{"compound": "reaction of adsorbed cyclo[CCCH2CH2CCH(O)CH2CH2] with adsorbed O to adsorbed cyclo[CCCH2CH2CH(O)CCH2CH] and OH on Ir(100)", "method": "r2SCAN+rVV10//rev-vdW-DF2", "remark": "not checked against measurements", "energy of reaction with all species adsorbed separately [eV]": -0.32}
{"compound": "copper at the Σ11 [1-10](113) symmetrical tilt grain boundary in body-centered cubic molybdenum", "system": "1.01 solute atoms per nm²", "method": "DFT (PBEsol)", "remark": "the same calculation in r2SCAN missed its lab check", "segregation energy at the most favorable segregation site, referenced to the lowest-energy bulk Mo site (negative means segregation is favorable) [eV]": -0.95}
{"compound": "a-In–Ga–Zn–O with cation ratio In:Ga:Zn = 2:3:1", "system": "Ga atom (with a share of the trapped electrons; neighbours O at 1.85, 1.87 and 2.06 Å; nearest metal Ga at 2.47 Å; 1.79 Å from the defect) at an O vacancy holding one H (charge -1; as H on metal; the missing O was bonded to 1 In, 2 Ga and 1 Zn; nearest metals Ga at 1.6 Å, Ga at 1.8 Å, Zn at 2.5 Å, In at 2.8 Å and Ga at 3.3 Å)", "method": "r2SCAN meta-GGA", "remark": "a learned potential made the glass; metals trap two of the electrons, and in HSE06 such forms are almost never as stable as charge +1", "sphere-projected s population difference for the same atom (defective minus defect-free)": 0.11}
{"compound": "β-ZrF4(-111) surface", "system": "ligand transfer F* + SiCl2(CH3)2 → Cl* + SiFCl(CH3)2, which hands Cl to a top Zr atom (originally bonded to 6 F), 1.80 nm² cell", "method": "ωB97M-V//r2SCAN+rVV10", "remark": "not checked against measurements", "adsorption energy before reaction (negative if bound) [eV]": -0.72, "reaction energy from the separated reactants to the separated products [eV]": -0.16, "energy of the adsorbed products relative to the separated reactants, before desorption [eV]": -0.71, "product desorption energy [eV]": 0.55}
{"compound": "(10-10) α-quartz SiO2 bearing 7.6 vicinal OH groups per nm²", "system": "etch step (*O)SiF3 + HF(g) → *OH + SiF4(g) (HF breaking the last Si-O back bond, with a neighbouring group of the surface as the proton's relay; once the site has reacted with 2 HF), 1.31 nm² cell", "method": "r2SCAN+rVV10", "vacuum-aligned HOMO level of the starting slab [eV]": -8.33, "energy of the lowest unoccupied state of the initial slab, referenced to vacuum [eV]": -2.16}
{"compound": "reaction Rh(acac)(cod)* → Rh(cyclo[CH2CH2CHCHCH2CHCHCH])(acac)* + H* on Rh(111) precovered with 4.5 C2H5 per nm²", "system": "1.57 nm² cell, acac: acetylacetonate, cod: 1,5-cyclooctadiene", "method": "rev-vdW-DF2", "remark": "this method missed its lab check on clean surfaces' barriers; any barrier to entering the layer is left out", "apparent activation barrier, referenced to the gas-phase reactant [eV]": 0.08}
{"compound": "TiN (titanium(III) nitride)", "space_group": "No. 225", "system": "vacancy-mediated migration of La, on Ti's site, paired with a vacancy of Ti, rich limits set by the pure elements or spontaneous vacancies, ignoring other compounds", "method": "RPBE on r2SCAN geometries", "remark": "the same calculation in r2SCAN missed its lab check; diffusion in real samples may be far faster", "Ti-rich activation energy for diffusion via equilibrium vacancies [eV]": 4.69, "N-rich activation energy for diffusion via equilibrium vacancies [eV]": 2.92}
{"compound": "rutile germanium(IV) oxide", "system": "complex of a missing O atom and a missing O atom, charge +1, spin 1/2, about C2h symmetry, nucleus: O with 3 Ge at 1.85 to 1.95 Å, 3.14 Å from the atom with the most spin, mean of 4 alike", "method": "HSE06 hybrid DFT", "local p-channel spin population (PAW-sphere projection) [electrons]": 0.008}
{"compound": "amorphous Ga-Zn mixed oxide with a molar Ga-to-Zn ratio of 1:1", "system": "Ga atom (neighbours O at 1.84, 1.85 and 1.93 Å; H at 1.71 Å; nearest metal Ga at 2.86 Å; 1.71 Å from the defect) at an O vacancy holding two H (charge +2; as one H on metal and a hydroxyl; the missing O was bonded to 2 Ga and 1 Zn; nearest metals Ga at 1.9 Å, Ga at 1.9 Å, Ga at 3.5 Å, Zn at 3.8 Å and Ga at 3.8 Å)", "method": "r2SCAN meta-GGA", "remark": "such values missed their lab check; a learned potential made the glass; includes a lasting rearrangement of the glass", "nuclear quadrupole coupling constant C_Q of ⁷¹Ga [MHz]": -21.5, "η (EFG)": 0.61}
{"compound": "wurtzite gallium mononitride", "space_group": "No. 186", "system": "complex of Ga-site Ge and Ga-site Mg, charge 0", "method": "r2SCAN meta-GGA", "remark": "such values missed their lab check, which had only other elements", "initial-state chemical shift of the gallium 2p binding energy for one atom 2.7 Å from the centre of the defect, referenced to the perfect lattice [eV]": 0.05, "initial-state ΔEB(Ga 2p), defective minus perfect crystal, for a single atom 2.8 Å from the defect centre (lower signed value of 2 site types there) [eV]": 0.00, "Ga 2p BE(defective) − BE(pristine), initial state only, single atom, higher-valued of 2 kinds of site at 2.8 Å from the defect centre [eV]": 0.06, "initial-state chemical shift of the gallium 2p binding energy for one atom 3.5 Å from the centre of the defect, referenced to the perfect lattice [eV]": -0.18, "gallium 2p initial-state chemical shift in binding energy, referenced to the perfect lattice and averaged over the 2 atoms in the lower-valued of 2 distinct sets lying 4.2 Å from the centre of the defect [eV]": -0.21, "Ga 2p BE(defective) − BE(pristine), initial state only, single atom, higher-valued of 2 kinds of site at 4.2 Å from the defect centre [eV]": 0.22}
{"compound": "MoN", "space_group": "Pnma", "system": "Cd migration by the vacancy mechanism, on Mo's site, paired with a vacancy of Mo, axes b < c < a", "method": "r2SCAN meta-GGA", "remark": "a structure wasn't relaxed in its final electronic state", "Bader charge on Cd at the saddle point [e]": 1.06, "m_Cd at the TS [μB]": 0.02, "defect relaxation volume in the saddle-point configuration [Å³]": 4.4, "shortest Cd-N interatomic distance at the saddle point [Å]": 2.23, "shortest Cd-Mo interatomic distance at the saddle point [Å]": 2.77}
{"compound": "Ga substituting for As near the interface of Al2O3 with As-terminated GaAs(001)", "system": "1.5 Å into the GaAs from interface 2, the lower As-terminated (001) face of GaAs against Al2O3, at a site bonded to 1 Al + 1 As + 2 Ga", "method": "HSE06 hybrid DFT", "remark": "one site in one model", "total spin magnetisation in charge state +2 [μB]": 0.00, "shortest interatomic distance from the Ga atom to a bonded neighbour, As, charge state +2 [Å]": 2.515, "IAO charge on the gallium atom (q = +2) [e]": 0.03}
{"compound": "TaN (tantalum(III) nitride)", "space_group": "No. 187", "system": "cleavage along a (10-10) plane doped with P at N sites, WC-type structure, 2.95 P per nm² or 1 per 4 primitive cells of the plane, neutral cell, cut between atomic planes 1.70 Å apart, with N outermost on one side and Ta on the other", "method": "r2SCAN meta-GGA", "remark": "r2SCAN probably overstates the clean faces' magnetism; the guest affects this cut only indirectly", "rigid-body separation energy E_sep at a crack opening of 2.2 Å [J/m²]": 6.261, "energy per unit area to pull the two halves far apart without relaxation [J/m²]": 6.466}
{"compound": "one Br atom on free-standing monolayer 1H-WSe2 with a double Se vacancy spanning both faces at minimum separation", "method": "rev-vdW-DF2 on r2SCAN+rVV10 geometries", "remark": "r2SCAN+rVV10 missed the one such barrier measured; bonds of the sheet break open; new bonds form within the sheet; an electronic state is unsure; partly strain, at r2SCAN+rVV10's lattice constant", "ΔE from the free atom to the saddle point for through-sheet diffusion [eV]": 0.52, "transition-state energy for passing through the sheet, relative to ½ Br2 [eV]": 1.75, "ETS for crossing the sheet vs an adatom on the pristine sheet [eV]": 1.49}
{"compound": "the aqueous cleavage of the Si-O bond of Si(CH3)2(OH)-OSiH3 (a cluster model of a low-k organosilicate) by two HF", "system": "3 further explicit waters, etchant at 1 mol/L, its parts already together, an alternative to the lowest path found, direct path with no adduct", "method": "PBE0-D3(BJ)/SMD//B3LYP-D4", "remark": "this method missed its lab check", "effective activation Gibbs energy at 25 °C (maximum rise above the lowest preceding minimum, reactants included) [kJ/mol]": 82.6}
{"compound": "polar Pca2_1 Hf0.5Zr0.5O2(001) slab between the Ta faces of two TaN(111) electrodes shorted together", "system": "8 cation planes thick, ordered alloy, rock-salt TaN strained to fit the film, abrupt single-domain model, polarization counted from cubic fluorite, with 1/2 O removed and 1/2 F added for each outermost cation at its top interface", "method": "RPBE on r2SCAN+rVV10 geometries", "remark": "not checked against measurements; an electrode reconstructed", "difference in electron barrier height averaged over both contacts (upward minus downward polarisation) [eV]": -0.24, "energy difference between polarization states (up minus down) [J/m²]": -0.47}
{"compound": "single Sb adatom on the adsorbate-free W-terminated WC(0001) face", "method": "r2SCAN+rVV10", "shortest distance to an W atom at the transition state of the lowest-barrier hop [Å]": 2.61, "transition-state height above the clean surface's topmost atom, for the lowest-barrier hop [Å]": 2.25, "net atomic charge from Bader analysis at the saddle of the easiest hop [e]": -0.34, "abs(ms) of the adatom from Hirshfeld partitioning, saddle point of the lowest-barrier hop [μB]": 0.00}
{"compound": "H-passivated Si(111) (initially one H per top-layer Si) with HF added at a coverage of 1.7 nm⁻²", "system": "recoil ejection of Si from the surface, kick along the outward normal to the Si atom and not to its ligands, which has 1 Si-Si, 2 Si-F and 1 Si-H bonds to the surface or its ligands and lies 0.65 Å below the highest atom, 1.15 nm² cell at 0 K", "method": "r2SCAN molecular dynamics", "remark": "this method missed its lab check on differences between elements' cohesive energies; may be off, as the trajectory didn't conserve energy well; it passes close to another atom; from the kinematics of one elastic head-on hit from behind, so not a sputtering threshold", "lowest helium-ion bombardment energy capable of producing the threshold recoil [eV]": 11.6, "lowest neon-ion bombardment energy capable of producing the threshold recoil [eV]": 5.22, "lowest argon-ion bombardment energy capable of producing the threshold recoil [eV]": 5.24, "lowest krypton-ion bombardment energy capable of producing the threshold recoil [eV]": 6.76, "lowest xenon-ion bombardment energy capable of producing the threshold recoil [eV]": 8.75, "lowest primary electron energy able to impart the threshold recoil [keV]": 61.4}
{"compound": "fluorinated bixbyite In2O3(111) with 3.4 F/nm²", "system": "ligand transfer F* + SiCl4 → Cl* + SiFCl3, which hands Cl to a top In atom (originally bonded to 3 O and 3 F), 1.78 nm² cell", "method": "transition-state theory on ωB97M-V//r2SCAN+rVV10", "remark": "r2SCAN+rVV10 missed its lab check on barriers; the reagent may bind far more strongly at the surface's O", "log10 k_ads→TS (s⁻¹) at 150 °C, adsorbed state as reactant": 2.5, "log10 k_ads→TS (s⁻¹) at 250 °C, adsorbed state as reactant": 4.2, "log10 k_ads→TS (s⁻¹) at 350 °C, adsorbed state as reactant": 5.4}
{"compound": "CoCl2(10-14) with a single CoCl2 unit added", "system": "reaction Co(OCH3)2* → Co(OCH3)2(g) at the added Co atom (originally bonded to 4 Cl), 1.49 nm² cell", "method": "rev-vdW-DF2//r2SCAN+rVV10", "remark": "not checked against measurements; its electronic state is in doubt", "desorption energy of the etching product [eV]": 1.87}
{"compound": "a-In–Ga–Zn–O with cation ratio In:Ga:Zn = 1:4:1", "system": "Ga atom (bonded to 5 O; 2.30 Å from the defect) at an O vacancy holding two H (charge +2; as one H on metal and a hydroxyl; the missing O was bonded to 2 Ga and 1 Zn; nearest metals Ga at 1.8 Å, Ga at 1.9 Å, Zn at 2.6 Å, Ga at 2.9 Å and Ga at 3.7 Å)", "method": "r2SCAN meta-GGA", "remark": "not checked against measurements; a learned potential made the glass; without the cell's charged background, about 0.2 eV higher per unit of positive charge; with the core hole its sign may differ", "initial-state ΔBE(Ga 1s) vs. the Ga mean in the defect-free film [eV]": 0.24, "Ga 1s binding energy shift without final-state effects, relative to the same atom in the absence of the defect [eV]": 0.49}
{"compound": "H-covered AlN(000-1) surface", "system": "neutral In atom on Al's site, H on three top atoms in four, 1.00 nm² cell", "method": "rev-vdW-DF2//r2SCAN+rVV10", "remark": "r2SCAN+rVV10 missed its lab check", "ΔE_seg(L6→L2), negative for favourable segregation [eV]": -0.20, "layer-6-to-layer-4 segregation energy, negative values favour segregation [eV]": -0.13}
{"compound": "NiAl", "space_group": "Pm-3m", "system": "randomly placed Ti atoms on Al sites, 2.8 per 100 lattice sites, or 6% of the Al sites", "method": "DFT (PBEsol)", "minimum interatomic distance r_min for Ti-Ti pairs [Å]": 2.95, "smallest separation between any titanium atom and its nearest aluminum neighbour [Å]": 2.84, "smallest separation between any titanium atom and its nearest nickel neighbour [Å]": 2.46, "minimum interatomic distance r_min for Al-Al pairs [Å]": 2.82, "smallest separation between any aluminum atom and its nearest nickel neighbour [Å]": 2.46, "minimum interatomic distance r_min for Ni-Ni pairs [Å]": 2.82}
{"compound": "a-In–Ga–Zn–O with cation ratio In:Ga:Zn = 3:1:1", "system": "O atom (bonded to 2 In and 2 Ga; to 2 In and 1 Ga without the defect; 3.16 Å from the defect) at interstitial H (charge +1; as a hydroxyl; nearest metals Zn at 2.3 Å, In at 2.6 Å, In at 2.6 Å, In at 2.6 Å and In at 3.0 Å)", "method": "LAK on r2SCAN geometries", "remark": "such values missed their lab check; a learned potential made the glass; the structure isn't a minimum in HSE06; includes a lasting rearrangement of the glass", "¹⁷O quadrupole coupling C_Q (eQV_zz/h) [MHz]": 4.00}
{"compound": "V_O with H and F added, near the amorphous HfO2/amorphous SiO2 interface", "system": "0.3 Å into the amorphous HfO2 from interface 1", "method": "r2SCAN meta-GGA", "remark": "one site in one model; one charge is only metastable; the glass itself may hold the carrier; the same calculation in HSE06 missed its lab check", "Et − Ev (0/-1), a-HfO2 [eV]": 4.56}
{"compound": "zinc-blende cadmium(II) telluride", "space_group": "No. 216", "system": "Cd-site Bi, charge +1", "method": "r2SCAN meta-GGA", "Te Bader charge (mean of 4 atoms, 3.0 Å from defect centre) [e]": -0.58, "Cd Bader charge (mean of 11 atoms, 4.7 Å from defect centre) [e]": 0.59}
{"compound": "a-In–Ga–Zn–O with cation ratio In:Ga:Zn = 1:1:2", "system": "O atom (bonded to 1 In and 2 Zn; 2.78 Å from the defect) at an O vacancy holding one H (charge -1; as H on metal; the missing O was bonded to 2 Ga and 1 Zn; nearest metals Ga at 1.5 Å, Ga at 1.7 Å, Zn at 2.1 Å, Zn at 3.2 Å and Zn at 3.4 Å)", "method": "r2SCAN meta-GGA", "remark": "not checked against measurements; a learned potential made the glass; metals trap two of the electrons, and in HSE06 such forms are almost never as stable as charge +1; without the cell's charged background, about 0.2 eV higher per unit of positive charge; with the core hole its sign may differ", "initial-state ΔBE(O 1s) vs. the O mean in the defect-free film [eV]": -0.65, "O 1s binding energy shift without final-state effects, relative to the same atom in the absence of the defect [eV]": 0.01}
{"compound": "chlorinated m-HfO2(-111) slab with Cl densities of 2.3 nm⁻² (terminal) and 6.9 nm⁻² (bridging)", "system": "surface Hf atom (bonded to 5 O and Cl, and to F of the adsorbate; 2.8 Å below the adsorbate-free surface's top heavy atom) beside reacted HF (split into F (on Hf) and H (on Cl)), coverage 0.76 per nm²", "method": "r2SCAN+rVV10", "remark": "other products may be lower", "shortest Hf–O bond length [Å]": 2.05, "longest Hf-O bond distance [Å]": 2.13, "bonded Hf–Cl distance [Å]": 2.49, "hafnium–fluorine bond distance to the adsorbate [Å]": 2.10}
{"compound": "amorphous Ga-Zn oxide (Ga:Zn = 2:1)", "system": "O atom (bonded to 2 Ga and 1 Zn; 3.76 Å from the defect) at interstitial H (charge -1; as H on metal; nearest metals Ga at 1.7 Å, Ga at 1.8 Å, Zn at 2.7 Å, Zn at 3.0 Å and Ga at 3.1 Å)", "method": "r2SCAN meta-GGA", "remark": "such values missed their lab check; a learned potential made the glass; usually not the lowest form at this charge", "¹⁷O quadrupole coupling C_Q (eQV_zz/h) [MHz]": 5.19, "η (EFG)": 0.74}
{"compound": "V2N (divanadium nitride)", "space_group": "No. 162", "system": "N-site Zn, the lowest of the inequivalent sites, rich limits set by the pure elements or spontaneous vacancies, ignoring other compounds", "method": "RPBE on r2SCAN geometries", "remark": "not checked against measurements", "solution energy of Zn under V-rich conditions, relative to bulk Zn [eV]": 3.86, "solution energy of Zn under N-rich conditions, relative to bulk Zn [eV]": 6.41}
{"compound": "gaseous ScCl2(NMe2)", "system": "name: dichloro(dimethylamido)scandium", "method": "ωB97X-D3(BJ)", "distance from central Sc to ligand Cl [Å]": 2.312, "Sc–N interatomic distance [Å]": 1.930, "chlorine–scandium–chlorine angle [degrees]": 127, "angle between the Sc–Cl and Sc–N bonds [degrees]": 116}
{"compound": "Ru", "space_group": "P63/mmc", "system": "ordered alloy with Co on 1 of 16 Ru sites, neutral Ru15Co cell of symmetry P-6m2, in tension along [0001], other stresses relaxed", "method": "r2SCAN meta-GGA", "length of the most stretched Ru–Ru bond at 0% tensile strain [Å]": 2.631, "length of the most stretched Ru–Ru bond at 1% tensile strain [Å]": 2.645, "length of the most stretched Ru–Ru bond at 2.5% tensile strain [Å]": 2.668, "length of the most stretched Ru–Ru bond at 5% tensile strain [Å]": 2.708, "length of the most stretched Ru–Ru bond at 7.5% tensile strain [Å]": 2.762, "length of the most stretched Ru–Ru bond at 8.8% tensile strain [Å]": 2.822}